Q: What does r2SCAN give for CsGdSiS4 [P2_12_12_1]?
A: The ΔEf is -1.7 eV atom⁻¹.